First-principles data

According to HSE06 on r²SCAN geometries, a Ga atom (bonded to 4 O; 3.96 Å from the defect) at an O vacancy (charge +2; the missing O was bonded to 1 In and 2 Ga; nearest metals Ga at 2.1 Å, In at 2.3 Å, Ga at 2.4 Å, Ga at 3.0 Å and In at 3.5 Å) in amorphous indium gallium oxide with an atomic In:Ga ratio of 1:1 (remark: such values missed their lab check; a learned potential made the glass) has a ⁷¹Ga quadrupolar coupling constant C_Q of -17.7 MHz.
According to r²SCAN on HSE06 geometries, a complex of Cl incorporated on the O sublattice and Hf incorporated on the Zr sublattice in monoclinic ZrO$_2$ (#14) (charge 0, spin 1/2, on the O site with 3 Zr at a mean 2.09 Å, about C1 symmetry, nucleus: Zr with 7 O at 2.06 to 2.29 Å, 5.58 Å from the atom with the most spin) (remark: not checked against measurements) has a quadrupole interaction constant eQV_zz/h for zirconium-91 of -25.7 MHz.
According to r²SCAN+rVV10 on rescaled rev-vdW-DF2 geometries, W_Ti defect at a depth of 4.5 Å in Si-terminated C49-TiSi$_2$(021) (lattice constants in the order a < c < b) (remark: the same calculation in rev-vdW-DF2 missed its lab check on pure metals; the real surface would probably be partly covered by its own adatoms) has a W_Ti defect formation energy with chemical potentials from solid W and solid Ti of 1.62 eV.
At the HISS level, a complex of Fe incorporated on the Ga sublattice and a vacant N site in GaN (total magnetic moment 5 μB for q = +3 and 4 μB for q = +2, metastable configuration at q = +3) (remark: such barriers missed their lab check, and real ones can be far lower) shows a classical hole capture barrier at charge +2 from the configuration coordinate diagram of 0.08 eV and a Marcus activation energy for hole capture by the defect in charge state +2 of 0.08 eV.
At the PBE0-D3(BJ)/SMD//B3LYP-D4 level, Si–O bond cleavage in SiF$_3$-OSiH$_3$ (SiO$_2$ cluster model) by acetic acid in aqueous solution (3 additional explicit water molecules, 1 M etchant, associative mechanism) (remark: this method missed its lab check) shows a Gibbs energy of activation at 25 °C taken as the largest increase from the reactants or any preceding minimum of 57.9 kJ mol⁻¹ and a log10(k$_{Eyring}$/s⁻¹) per bond at 25 °C with 1 mol/L etchant of 2.6.
According to r²SCAN molecular dynamics, the sulfur recoil atom in MoS$_2$ (2H polytype, 3-fold Mo-coordinated, 150-atom supercell at 0 K, r2SCAN+rVV10 lattice constants, recoil ~3° off a bond axis, pointing towards that neighbour, 3° from the nearest bond direction, 47° from the c axis, impact parameter 0.1 Å to the Mo atom 2.4 Å ahead, single trajectory at a 24.8 eV recoil) has a PE at 444.8 fs, referenced to the perfect lattice of 14.27 eV and a PE at 661.67 fs, referenced to the perfect lattice of 12.33 eV.
At the DFT-r2SCAN level, an O atom (bonded to 2 In and 1 Zn; 3.41 Å from the defect) at an O vacancy holding one H (charge -1; as H on metal; the missing O was bonded to 1 Ga and 2 Zn; nearest metals Zn at 1.4 Å, Ga at 1.8 Å, Zn at 2.0 Å, Zn at 3.4 Å and In at 3.6 Å) in amorphous mixed oxide of indium, gallium and zinc in the atomic proportions 1:1:4 (remark: such values missed their lab check; a learned potential made the glass; it may ionize in a larger cell; metals trap two of the electrons, and in HSE06 such forms are almost never as stable as charge +1) shows a ¹⁷O quadrupole coupling constant (C_Q) of 5.98 MHz and an electric-field-gradient (EFG) asymmetry η of 0.56.
At the DFT-r2SCAN level, a Zn atom (neighbours O at 1.93, 1.94 and 1.95 Å; H at 1.68 Å; nearest metal Ga at 2.82 Å; 1.68 Å from the defect) at an O vacancy with one H 2.1 Å away (charge -1; as H on metal; the missing O was bonded to 1 Ga and 2 Zn; the metals nearest to the vacant site are Ga at 1.4 Å, Zn at 1.7 Å, Zn at 1.7 Å, Zn at 2.9 Å and Ga at 3.2 Å) in amorphous gallium zinc oxide with an atomic Ga:Zn ratio of 1:5 (remark: such values missed their lab check; a learned potential made the glass; metals trap two of the electrons, and in HSE06 such forms are almost never as stable as charge +1) shows a ⁶⁷Zn quadrupolar coupling constant C_Q of 10.8 MHz and an electric-field-gradient (EFG) asymmetry η of 0.68.
According to rev-vdW-DF2, the band of the N-H stretch of hydrogen-bonded NH2 bonded to Si (the lower in wavenumber of 2 such; one mode per cell) at the reacting site before the step N-Hf(NH2)(NMe2)2* + NH3 → N-Hf(NH2)2(NMe2)* + HNMe2 (earlier: Hf(NMe2)4 binds at N-H and loses NMe2 as HNMe2, then NH3 replaces the grafted group's NMe2 with NH2, releasing HNMe2) on β-Si$_3$N$_4$(0001) with surface densities of 6.0 nm⁻² for NH$_2$ and 6.0 nm⁻² for NH (simulation cell of 1.5 nm²) (remark: such values missed their lab check in r2SCAN+rVV10) has a vibrational frequency in the harmonic approximation of 3179 cm⁻¹.
According to optB86b-vdW on r²SCAN geometries, a neutral Ru vacancy in RuSi (Pm-3m) (rich limits set by the pure elements or spontaneous vacancies, ignoring other compounds) (remark: not checked against measurements) has a defect formation energy (Ru-rich) of 1.31 eV and a defect formation energy (Si-rich) of 0.71 eV.
At the LAK with a full core hole on r²SCAN geometries level, an O atom (of a hydroxyl; neighbours Ga at 2.07 Å (which has 5 O), In at 2.24 Å (6 O), In at 2.26 Å (6 O); H at 0.978 Å; 0.98 Å from the defect) at interstitial H (charge +1; as a hydroxyl; nearest metals In at 2.4 Å, Ga at 2.5 Å, In at 2.6 Å, Ga at 3.0 Å and Ga at 3.4 Å) in amorphous indium gallium oxide with an atomic In:Ga ratio of 1:5 (spectrum broadened by 1 eV, photon energies calibrated using the experimental ZnO peak) (remark: such values missed their lab check; a learned potential made the glass) shows an oxygen K-edge photoabsorption onset (defined by σ reaching 0.25 Mb) of 533.87 eV, a center of gravity of the O K-edge absorption from 528 to 548 eV of 539.52 eV, an E$_{peak}$ (O K-edge XAS, peak 1 of 3) of 535.8 eV, an O K-edge XAS peak position (peak 2 of 3) of 539.3 eV and a photon energy at the 3rd of 3 O K-edge absorption maxima of 542.2 eV.
According to LAK on r²SCAN geometries, a Zn atom (bonded to 4 O; 2.57 Å from the defect) at interstitial H (charge -1; as a hydroxyl; nearest metals Zn at 2.6 Å, Zn at 2.7 Å, In at 3.0 Å, Ga at 3.5 Å and In at 3.8 Å) in amorphous InGaZnO4 of low density (4.75 g/cm³) (remark: such values missed their lab check; a learned potential made the glass; the structure isn't a minimum in HSE06; metals trap two of the electrons, and in HSE06 such forms are almost never as stable as charge +1; includes a lasting rearrangement of the glass; the sign means little, as η is near 1) has a ⁶⁷Zn quadrupolar coupling constant C_Q of 21.5 MHz.
According to DFT-r2SCAN, a complex of B incorporated on the C sublattice and Sc incorporated on the Si sublattice in 4H-SiC (#186) (most favourable atomic arrangement for each defect charge) (remark: the pair may not be bound; its two charges lie on unlike sites or axes; not checked against measurements) has a double acceptor level (-1/-2) above E$_v$ of 2.05 eV, a pressure dependence of the (-1/-2) level above E$_V$, d(E$_T$ − E$_V$)/dP of 7 meV/GPa and a pressure coefficient of the energy separation from the (-1/-2) level up to the CBM of -4 meV/GPa.
At the HSE06+D3(BJ)//r²SCAN+rVV10 level, a 6-atom Re cluster on monolayer MoTe2 (lowest form found, unreacted with the surface) (remark: the same calculation in r2SCAN+rVV10 missed its lab check; an atom lies within the surface; includes the cost of raising sunken adatoms to the surface; rests on an intact structure that is metastable against reacting with the surface; the program warned about an electronic state) shows an island binding energy per atom with respect to well-separated adatoms (> 0 if bound) of -0.53 eV.
According to B3LYP-D4/C-PCM, the second transition state of Si-Si bond rupture in Si(SiH$_3$)$_2$(OH)-SiH$_3$, modelling silicon, by OH⁻(aq) (6 further explicit waters, etchant at 1 mol/L, associative path; at this point: Si-Si breaks) has an internuclear distance of the scissile Si–Si bond to the leaving group of 3.605 angstrom and a modulus of the imaginary frequency ω$_i$ of 38 cm⁻¹.
According to harmonic transition-state theory on r²SCAN+rVV10//rev-vdW-DF2, the reaction Ru(EtCp)2* → Ru(cyclo[C(CHCH3)CHCHCHCH])(EtCp)* + H* on Al-terminated RuAl(100) precovered with 1.9 CH3CH(CH2)CH3 per nm² (A = 1.61 nm²) (remark: the same calculation in rev-vdW-DF2 missed its lab check on clean surfaces' barriers; may be too fast, as any rise to the separated fragments isn't counted) has a log10 of the rate constant of the forward reaction in s⁻¹ at 200 °C of 0.3, a log10 of the rate constant of the forward reaction in s⁻¹ at 300 °C of 2.4 and a log10 of the rate constant of the forward reaction in s⁻¹ at 400 °C of 3.9.
According to RPBE//rev-vdW-DF2, the reaction (Cp)* → cyclo[CCHCHCHCH]* + H* on Si-terminated NiSi2(111) precovered with 7.8 O per nm² (1.15 nm² cell) (remark: the layer has a lower arrangement that the search missed; the surface itself rearranges; counts from the reactant's rearranged layer; the search may have missed a lower arrangement of the layer; may include a further rebuilding of the surface) has a transition-state destabilization relative to the clean surface, both energies referenced to the gas (positive = less stable) of 0.46 eV.
According to DFT-PBEsol, Zn-Zr codoped zincblende Al$_{0.75}$Sc$_{0.25}$N with 4.17% and 4.17% of the cations replaced, respectively (σ = 0, single SQS configuration, Al$_{32}$Sc$_{12}$Zr$_2$Zn$_2$N$_{48}$) (remark: not checked against measurements) has a ΔE vs. wurtzite (B4) of 101.2 meV per formula unit.
At the r²SCAN+rVV10 level, polar orthorhombic (Pca21) HfO2 with Ba on 6.25% of the cation sites and compensating vacancies on 3.12% of the O sites ((001) film at -2% biaxial strain, one quasi-random Hf30Ba2O62 cell, lowest unconstrained path found for polarization reversal in 32 formula units) shows a volume per cation site at the transition state of 32.85 Å3 and a computed electronic band gap (at the transition state) of 4.31 eV.
According to DFT-r2SCAN, an O atom (bonded to 4 In; 3.39 Å from the defect) at interstitial H (charge -1; as H on metal; nearest metals In at 1.8 Å, In at 2.1 Å, In at 2.8 Å, Ga at 3.1 Å and In at 3.2 Å) in amorphous mixed oxide of indium, gallium and zinc in the atomic proportions 2:1:1 (remark: not checked against measurements; a learned potential made the glass; usually not the lowest form at this charge; without the cell's charged background, about 0.2 eV higher per unit of positive charge; with the core hole its sign may differ) has an O 1s binding energy shift without final-state effects, relative to the O average in the defect-free film of 0.30 eV and an O 1s binding energy shift in the initial-state approximation, relative to the same atom without the defect of 0.09 eV.
According to DFT-r2SCAN, a complex of Ca incorporated on the Ga sublattice and a vacant O site in monoclinic Ga$_2$O$_3$ (O site with 3 Ga neighbours at a mean 1.91 Å and Ga site with 6 O neighbours at a mean 2.00 Å, magnetic moment 0 μ_B at q = +1 and 1 μ_B at q = 0) (remark: one charge is never the lowest (negative U); one vibration describes it poorly; the host also self-traps holes; from an extrapolated curve; such barriers missed their lab check, and real ones can be far lower) has a Marcus activation energy for hole capture by the defect in charge state 0 of 0.01 eV.
At the RPBE on rescaled PBEsol geometries level, the Mn impurity on the (0001) surface of Ru (#194) (stepped (01$\bar{1}$9), unreconstructed, step type: A (close-packed, square microfacet), step sequence: alternating A/B, avg. terrace width: 10.5 Å, Mn line density: 1 per 8.1 Å of step, Mn adatom site: terrace hcp hollow) shows a Mn magnetic moment of 3.8 μB.
According to CCSD(T)//ωB97X-D3(BJ), the gas-phase protolysis Ga(C2H5)3 + PH3 → Ga(C2H5)2(PH2) + C2H6 has a molar reaction enthalpy Δ$_r$H at T = 298 K of -65.8 kJ mol⁻¹.
According to DFT-r2SCAN, NbN (#225) ((110)[001] shear loading, all other σ$_{ij}$ = 0) (remark: in r2SCAN the structure is unstable, or nearly so, even before it's strained) has a bond distance r_Nb–N (bond with the largest elongation, shear strain 0%) of 2.206 angstrom, a bond distance r_Nb–N (bond with the largest elongation, shear strain 1.4%) of 2.206 angstrom, a bond distance r_Nb–N (bond with the largest elongation, shear strain 3.5%) of 2.206 angstrom, a bond distance r_Nb–N (bond with the largest elongation, shear strain 7%) of 2.207 angstrom, a bond distance r_Nb–N (bond with the largest elongation, shear strain 10.5%) of 2.208 angstrom and a bond distance r_Nb–N (bond with the largest elongation, shear strain 14%) of 2.210 angstrom.